DFT results

| crystal | system | method | C–N bond length in the adsorbate [Å] | N–Si bond length in the adsorbate [Å] | longest Si-H bond length in the adsorbate [Å] |
|---|---|---|---|---|---|
| SiH3N(CH3)2 adsorbed on Si-terminated tetragonal MoSi2(112) precovered with 4.0 N(CH3)2 per nm² | 1.24 nm² surface supercell | rev-vdW-DF2 | 1.45 | 1.72 | 1.51 |